DFT results

* H3O⁺-assisted aqueous hydrolysis of the Hf-O bond in the Hf silicate cluster HfF3-OSi(OH)3, hydrolytic pathway, 1 M etchant, 3 added explicit waters: ωB97M-V/SMD//B3LYP-D4 (remark: this method missed its lab check; the change with temperature is unreliable; B3LYP-D4 and ωB97M-V disagree, so the saddle may be misplaced; the metal has fewer neighbors than in many solids, so may react far more easily than its film; the metal may hold too few waters; ωB97M-V's barriers on metals are below measured ones; forms with a further bridge, which can be much lower, were left out) Gibbs energy barrier at 80 °C (largest rise from the reactants or any minimum reached first) 10.7 kJ/mol, log10 of the Eyring rate per bond in s⁻¹ (80 °C, 1 mol/L of etchant) 11.3, Gibbs energy barrier at 160 °C (largest rise from the reactants or any minimum reached first) 11.4 kJ/mol, log10 of the Eyring rate per bond in s⁻¹ (160 °C, 1 mol/L of etchant) 11.6
* the aqueous cleavage of the Zr-O bond of ZrF3-OSi(OH)3 (a cluster model of a silicate of Zr) by HCl, 3 further explicit waters, etchant at 1 mol/L, its parts already together, a path on which the metal first binds the new group: ωB97M-V/SMD//B3LYP-D4 (remark: this method missed its lab check; the change with temperature is unreliable; the metal has fewer neighbors than in many solids, so may react far more easily than its film; the metal may hold too few waters; ωB97M-V's barriers on metals are below measured ones; forms with a further bridge, which can be much lower, were left out) Gibbs energy barrier at 80 °C (largest rise from the reactants or any minimum reached first) 40.4 kJ/mol, log10 of the Eyring rate per bond in s⁻¹ (80 °C, 1 mol/L of preassociated etchant) 6.9